rev-vdW-DF2//r²SCAN+rVV10 gives tricarbonyl(1,3-cyclohexadiene)ruthenium adsorbed on SiOCH model surface of methylated a-SiO2 (2.8 Si-CH3/nm², 1.4 OH/nm²) (1.45 nm² cell) (remark: not checked against measurements; one patch of a glass that a learned potential made; the slab may have a lower form) a molecular adsorption energy (negative if bound) of -0.60 eV.